Q: What does HSE06 hybrid DFT give for a Si dangling bond (backed by three C) with added H near the interface of SiO2 on 4H-SiC(1-100) (0.4 Å into the 4H-SiC from interface 2) (remark: one site in one model; a lower structure may be missing; this method missed its lab check)?
A: The binding energy (positive if bound) relative to interstitial H 2.9 Å into the 4H-SiC (Fermi level at mid-gap of 4H-SiC) is 2.65 eV and the binding energy (positive if bound) relative to interstitial H 2.9 Å into the 4H-SiC (Fermi level at the CBM of 4H-SiC) is 2.31 eV.